Computed values

| crystal | symmetry | theory | shift of ³¹P [ppm] | largest span of ³¹P's shielding [ppm] |
|---|---|---|---|---|
| monoclinic SiPN$_3$ | P2$_1$ | GIPAW in r2SCAN-L, on the structure from r2SCAN | -26 | 196 |